Computed values

formula  system  functional  remark  Bader partial charge on the zinc atom [e]  total ligand charge from Bader analysis [e]  Δz(Zn), outward positive [Å]  d_min(Zn–surface) [Å]  no. of Zn-surface bonds left
fluorinated w-ZnO(10-10) (11.9 F/nm²)  top Zn atom (originally bonded to 4 F and 1 O) carrying 2 N2H4, surface unit cell of 1.34 nm²  r2SCAN+rVV10  a state may be metastable; the surface is metastable, as it has a lower form  1.41  0.34  0.63  1.95  3